Computed values

Task: estimate the PBE0-D3(BJ)/SMD//B3LYP-D4 with 12 explicit outer waters result for the aqueous equilibrium [Pd(SO4)(H2O)3] + SO4²⁻ ⇌ [Pd(SO4)2(H2O)2]²⁻ + H2O (ligand, in any protonation state: sulfate) (remark: the same calculation in ωB97M-V/SMD missed its lab check; the method's mean absolute error on like measurements is 3.3 log units).
Answer: log K for binding at 25 °C -2.4

Task: estimate the HSE06 ΔSCF result for an N atom (bonded to 3 Si at 1.69 to 1.83 Å; 2.6 Å from the defect's centre; 5.1 Å into the amorphous Si3N4 from the interface at the Ga face (0001) of GaN) at an N dangling bond (backed by two Si) (charge 0; spin moment 1 μB; 3.3 Å into the amorphous Si3N4 from the interface at the Ga face (0001) of GaN) in a stack of polar-oriented GaN with Si3N4 overlayers (remark: atoms' shifts narrowly missed their lab check; one small model of the interface; the mean of any spin-split line).
Answer: XPS binding-energy shift of N 1s from the same atom's defect-free value -0.05 eV

Task: estimate the GGA-PBEsol result for an adsorbed molybdenum cluster of 5 atoms on clean α-MoO3(010) (minimum-energy configuration found, non-reacted with the surface) (remark: the same calculation in r2SCAN+rVV10 missed its lab check; an atom lies within the surface; includes a change of depth between the clusters; a larger cell may hold a lower, longer shape).
Answer: splitting energy into 3-atom + 2-atom adsorbed clusters -0.92 eV

Task: estimate the DD-PBE0 on HSE06 geometries result for Ti on Zr's site next to interstitial O in monoclinic ZrO2 (P21/c) (charge +1, spin 1/2, about C1 symmetry, nucleus: Ti with 7 O at 1.87 to 2.35 Å, part of the defect, 2.98 Å from the atom with the most spin).
Answer: N↑ − N↓ in the atom's Voronoi cell -0.006 electrons

Q: What does r²SCAN give for a single interstitial Rh atom in a-Y2Si2O7 (+1 charge state, average over supercells) (remark: a learned potential made the glass)?
A: The Bader charge of Rh at the start of migration is 0.52 e, the M_tot at the migration IS is 0.0 μ_B, the distance from Rh to its nearest atom at the start of migration is 2.04 Å and the network deformation energy of the glass in the initial configuration of the diffusion hop is 2.10 eV.

Task: estimate the ωB97M-V/SMD//B3LYP-D4 result for the first transition state in the aqueous cleavage of the Si-N bond of Si(NH2)2(OH)-NHSiH3 (a cluster model of silicon nitride) by water (2 further explicit waters, in pure water, associative path; at this point: Si-O forms and 2 H transfers).
Answer: Si–N(leaving group) Wiberg bond index 0.73, central Si atomic charge (IAO) 1.75 e, IAO charge q(N) of the leaving atom -1.19 e and WBI of the forming Si–O bond 0.34

Task: estimate the result of a mean-field microkinetic model on optB88-vdW//rev-vdW-DF2 (worse than guessing on published processes) for thermal (plasma-free) ALD of Ru on Ru(10-11), Ru(tmm)(CO)3 + H2O chemistry (doses: 10 Pa for 2 s then 100 Pa for 10 s, with 5 s purges, tmm: trimethylenemethane) (remark: this model missed its lab check; the model has no sink for the precursor's carbon, so any that stays limits growth).
Answer: lower bound of the atomic layer deposition temperature window, scanned over 50–400 °C 250 °C

Task: estimate the r2SCAN+rVV10 result for SiH(NMe2)3 adsorbed on W(110), with half a layer of O in threefold hollows (2×1) (molecularly adsorbed at 0.88 per nm²) (remark: at best metastable, as a reacted form is lower in r2SCAN+rVV10).
Answer: surface deformation energy 0.73 eV, E(adsorbate in adsorbed geometry) − E(relaxed free adsorbate) 2.90 eV, interaction term of the adsorption energy, with adsorbate and surface in their deformed geometries -4.97 eV and E_ads,nl (nonlocal dispersion part of the adsorption energy) -1.10 eV

Task: estimate the r2SCAN on HSE06 geometries result for P on C's site next to vanadium (V, which isn't a vacancy) on Si's site in 4H-SiC (P63mc) (4H polytype, charge 0, spin 1, on the quasi-cubic site of C and the quasi-cubic site of Si, about C3v symmetry, nucleus: Si with 4 C at 1.84 to 1.93 Å, 2.69 Å from the atom with the most spin, mean of 3 alike) (remark: the isotropic part lacks core polarization).
Answer: isotropic part of the ²⁹Si hyperfine tensor -15.6 MHz and anisotropic ²⁹Si hyperfine constant b (A∥ = a + 2b) -0.69 MHz

Task: estimate the rev-vdW-DF2 result for the band of the antisymmetric N-C stretch of CH3 bonded to N (mixed with the rock of CH3 bonded to N; the higher in wavenumber of 2 such; one mode per cell) at the reacting site after the step SiMe3(NMe2) → SiMe3* + NMe2* on bare Rh(111) (1.0 nm² cell) (remark: the product may have lower forms).
Answer: bond length averaged over the stretching bonds 1.472 Å

Q: What does HSE06 on r2SCAN geometries give for an In atom (bonded to 5 O at 2.05 to 2.19 Å) in amorphous In-Ga-O with In:Ga = 1:2 (quenched structure 3, no defects) (remark: such values missed their lab check, which had only other elements; a learned potential made the glass)?
A: The ¹¹⁵In quadrupolar coupling constant C_Q is 178 MHz.

Q: What does r2SCAN+rVV10 give for the band of the C-C stretch of CH3 bonded to C (mixed with the rock of CH3 bonded to C; the higher in wavenumber of 2 such; one mode per cell) at the reacting site after the step N-H* + Hf(NEtMe)4 → N-Hf(NEtMe)3* + HNEtMe on NH2/H-terminated Si(100)-(2×1) (one of each per dimer, all NH2 on the same side of the dimer row) (1.2 nm² supercell) (remark: not checked against measurements; the product may have lower forms)?
A: The infrared intensity per cell for polarization perpendicular to the surface is 4.2 km/mol.

Q: What does r2SCAN on HSE06 geometries give for a rhenium dopant on a gallium site (Re(Ga)) in InGaZnO4 (P2/m, #10) (Ga and Zn ordered in rows, charge +1, spin 3/2, about C1 symmetry, nucleus: O with 1 Ga at 1.87 Å, 1 Re at 1.99 Å and 1 Zn at 2.08 Å, 1.99 Å from the atom with the most spin)?
A: The ¹⁷O nuclear quadrupole coupling e²Qq/h is 5.14 MHz and the N↑ − N↓ in the atom's Voronoi cell is 0.152 electrons.

Task: estimate the GGA-PBEsol result for vacancy-compensated Sr-doped Pca2₁ Hf0.5Zr0.5O2, Sr on 6.25% of cation sites and vacancies on 3.12% of O sites (Hf15Zr15Sr2O62 SQS (one configuration), (111) film strained biaxially by +2%, collective polarization reversal with role reversal of polar and spacer layers) (remark: the same calculation in r2SCAN+rVV10 missed its lab check; a lower form of the start was found late in this method; real films switch at far lower fields).
Answer: ideal coercive field from the steepest point of the switching energy profile, forward 5.3 MV/cm and E_c,int from the path's maximum slope, backward direction 3.1 MV/cm

Task: estimate the HSE result for the lithium-scandium pair (Li(Mg)–Sc(Mg)) in MgO (charge +1, spin 1/2, about Cs symmetry, nucleus: Mg with 6 O at 2.01 to 2.21 Å, 2.21 Å from the atom with the most spin) (remark: HSE06, which gave the structure, may spread the hole too far; the isotropic part lacks core polarization).
Answer: ²⁵Mg principal hyperfine coupling constant of smallest magnitude 5.14 MHz, ²⁵Mg principal hyperfine coupling constant of intermediate magnitude 6.98 MHz and largest-magnitude principal value of the ²⁵Mg hyperfine tensor 6.98 MHz

Task: estimate the ωB97M-V/C-PCM//B3LYP-D4 result for the aqueous cleavage of the Si-C bond of Si(OH)2-CH2 in the ring Si(OH)2CH2(SiH2CH2) (a cluster model of SiC or SiCO) by OH⁻ (3 further explicit waters, etchant at 1 mol/L, associative path) (remark: this method missed its lab check; the change with temperature is unreliable).
Answer: log10 of the Eyring rate constant per bond (s⁻¹) at 80 °C and 1 M etchant 5.4

Task: estimate the TASK on r2SCAN+rVV10 geometries result for a shorted capacitor of tetragonal (P42/nmc) Hf0.5Zr0.5O2 (100) between RuAl(110) electrodes (8 cation planes thick, ordered alloy, clamped to the polar phase's lattice, pseudocubic indices, fourfold axis in the plane along the polar phase's long axis, CsCl-type RuAl strained to fit the film, abrupt single-domain model) (remark: not checked against measurements).
Answer: magnitude of the film's internal electric field along the surface normal 0.1 MV/cm

Task: estimate the PBEsol on HSE06 geometries result for the scandium-scandium pair (Sc(Hf)–Sc(Hf)) in monoclinic HfO2 (P2_1/c, #14) (charge -1, spin 1/2, about C1 symmetry, nucleus: O with 3 Hf at 2.04 to 2.18 Å, 2.71 Å from the atom with the most spin) (remark: this charge is never the stable one).
Answer: ¹⁷O A_iso -7.26 MHz, ¹⁷O dipolar hyperfine coupling T (A∥ = a_iso + 2T) -11.7 MHz and N↑ − N↓ in the atom's Voronoi cell 0.074 electrons

Task: estimate the PBEsol on r2SCAN geometries result for vacancy-mediated migration of silver in IrAl (Pm-3m, #221) (on the Al sublattice, in a pair with one Al vacancy) (remark: not checked against measurements; may not be converged with the cell's size).
Answer: solute–vacancy binding enthalpy at 0 K (positive when the pair is bound) -0.23 eV

Task: estimate the r2SCAN on HSE06 geometries result for the arsenic-fluorine pair (As(N)–F(N)) in GaN (charge +1, spin 1/2, about C1 symmetry, nucleus: Ga with 3 N at 1.93 to 1.94 Å and 1 As at 2.31 Å, 3.69 Å from the atom with the most spin) (remark: this charge is never the stable one; the isotropic part lacks core polarization; in a test radical the isotropic part was over 25% off the all-electron value).
Answer: isotropic hyperfine parameter a(⁶⁹Ga) 45.2 MHz and anisotropic part (A∥ − a_iso)/2 of the ⁶⁹Ga hyperfine interaction 3.10 MHz

Q: What does r2SCAN+rVV10 give for a tungsten dopant on an antimony site (W(Sb)) in BiSbTe3 (P2/m, #10) (ordered phase of the alloy)?
A: The shortest W–Te bond length, q = 0 is 2.80 Å and the tungsten displacement from the lattice site in the 0 charge state is 0.18 Å.

Q: What does r2SCAN+rVV10 give for single Re atom on free-standing monolayer 1H-MoTe2 with one Te of the top layer substituted by O (initial adsorption site, atom arriving from below)?
A: The Bader charge of Re is 0.15 e, the atomic moment of rhenium by Hirshfeld analysis is 0.52 μ_B, the N↑ − N↓ is 1 μ_B, the minimum Re–Mo separation is 2.19 Å and the minimum Re–Te separation is 2.55 Å.

Task: estimate the HSE result for a cerium dopant on a gallium site (Ce(Ga)) in beta-Ga2O3 (C2/m, #12) (Ga_oct site, defect charge +1).
Answer: Ce–O distance to the 2 nearest O neighbors 2.13 Å, stretching force constant between cerium and each of its 2 nearest oxygen atoms 9.9 eV/Å², d(Ce–O) for the 3rd nearest O atom 2.14 Å, Ce–O bond-stretching force constant k (3rd closest O atom) 9.2 eV/Å², Ce–O distance (4th nearest O atom) 2.25 Å and k_stretch(Ce–O) for the 4th nearest O 5.9 eV/Å²

Q: What does HSE give for the germanium-scandium pair (Ge(Al)–Sc(Al)) in AlN (charge 0, spin 1/2, about C1 symmetry, nucleus: Sc with 4 N at 2.05 to 2.10 Å, part of the defect, 2.86 Å from the atom with the most spin) (remark: transition-metal guests' couplings missed their lab check; this charge is never the stable one)?
A: The smallest-magnitude principal value of the ⁴⁵Sc hyperfine tensor is 0.09 MHz, the scandium-45 principal hyperfine parameter of second-largest magnitude is 5.93 MHz, the scandium-45 principal hyperfine parameter of greatest magnitude is 69.1 MHz and the ⁴⁵Sc hyperfine A_iso (core-polarization term) is -23.6 MHz.

Task: estimate the r2SCAN ΔSCF on r2SCAN+rVV10 geometries result for an N atom (in NH4, which has no bond to the surface; bonded to 4 H; donating 3 H bonds to S) of reacted NH3 (turned into NH4 (with H from the slab, with no bond to the surface)) on zinc-blende ZnS(110) with as many H2S as top-layer Zn, one in three dissociated to SH and H (θ = 0.82 nm⁻²) (remark: not checked against measurements; the surface is metastable, as it has a lower form; other products may be lower).
Answer: XPS chemical shift of N 1s vs. N bonded to 3 H in NH3(g) 1.58 eV, initial-state part of BE(N 1s) − BE(1s of N bonded to 3 H in NH3 gas) 3.94 eV and screening contribution to the N 1s binding energy shift with respect to N bound to 3 H atoms in gaseous NH3 -2.36 eV

Task: estimate the r2SCAN+rVV10//rev-vdW-DF2 result for the elementary step SiH3Cl* → SiH2Cl* + H* on CoSi2(111) (Si termination) with PF3 pre-adsorbed at 1.8 per nm² (1.12 nm² surface supercell) (remark: the same calculation in rev-vdW-DF2 missed its lab check on clean surfaces' barriers; the saddle is mainly another motion than the bond's breaking; DFT didn't follow the whole path; the clean surface's value is doubtful).
Answer: change in apparent activation energy relative to the clean surface, both measured from the gas phase 0.17 eV

Task: estimate the PBEsol on HSE06 geometries result for the hafnium-magnesium pair (Hf(Si)–Mg(Si)) in β-Si3N4 (P6_3/m, #176) (charge -1, spin 1/2, about Cs symmetry, nucleus: Hf with 5 N at 1.98 to 2.64 Å, part of the defect, 1.98 Å from the atom with the most spin) (remark: the isotropic part lacks core polarization).
Answer: isotropic hyperfine coupling constant of ¹⁷⁷Hf -19.7 MHz and axial part (A∥ − A_iso)/2 of the ¹⁷⁷Hf hyperfine tensor 7.13 MHz

Task: estimate the PBE0-D3(BJ) on r2SCAN+rVV10 geometries result for the reaction La-O + H2 → La-H + H-O of one molecule with one La-O bond in a-LaAlO3 (one bond selected for low product energy, r = 2.22 Å, CN(attacked La) = 6 O, CN(leaving O) = 3 La, angles to the bond at the leaving atom 118° and 127°) (remark: barely checked against measurements; a learned potential made the glass; probably about 0.2 eV too low, to judge by coupled cluster on molecules; the search is unsure in glasses with a metal; the attacked bond doesn't fully break).
Answer: transition state energy E_TS (referenced to the free gas and pristine glass) 0.46 eV and activation barrier ΔE‡ referenced to the molecule's most stable precursor state at the bond 0.47 eV

Task: estimate the G0W0@ωB97X-D3(BJ)//ωB97X-D3(BJ) result for gaseous W(OMe)3 (name: trimethoxotungsten) (remark: not checked against measurements).
Answer: E_B of occupied level 1 (numbered from the HOMO, degenerate levels grouped) 6.0 eV, E_B of occupied level 2 (numbered from the HOMO, degenerate levels grouped) 6.4 eV, E_B of occupied level 3 (numbered from the HOMO, degenerate levels grouped) 10.3 eV, E_B of occupied level 4 (numbered from the HOMO, degenerate levels grouped) 10.8 eV, E_B of occupied level 5 (numbered from the HOMO, degenerate levels grouped) 11.2 eV and E_B of occupied level 6 (numbered from the HOMO, degenerate levels grouped) 11.5 eV

Task: estimate the HSE06 ΔSCF on r2SCAN+rVV10 geometries result for a Cl atom (bonded to Si) of intact adsorbed SiH2Cl2 on pristine surface of amorphous Al2O3 (θ = 0.90 nm⁻²) (remark: its lab check passed, but had no case like this; one small patch, and a learned potential made the glass; at best metastable, as a reacted form is lower).
Answer: Cl 2p3/2 BE (vs. E_vac of the adsorbate-free surface, one-point calibration to experiment) 206.45 eV

Q: What does r2SCAN molecular dynamics give for the recoil ejection of Mo from the surface of pristine Mo(100) after an uptake of 7.6 S atoms nm⁻² (Mo pushed directly away from the surface along its normal, 9 Mo-Mo and 4 Mo-S bonds holding it, 1.25 Å beneath the uppermost atom, 0.79 nm² cell at 0 K) (remark: this method missed its lab check on differences between elements' cohesive energies; it probably has to squeeze past another atom)?
A: The minimum recoil kinetic energy needed to escape the surface is 8.21 eV and the threshold recoil energy normalized to the frozen-atom removal energy is 1.21.

Q: What does r²SCAN give for an interstitial cobalt atom at an extrinsic-type stacking fault lying in the (111) plane of Ge (Fd-3m, #227) (net charge +1 e)?
A: The Co magnetic moment at the lowest site in or adjacent to the fault is 1.76 μ_B and the local magnetic moment on Co in the bulk-like region away from the fault is 1.76 μ_B.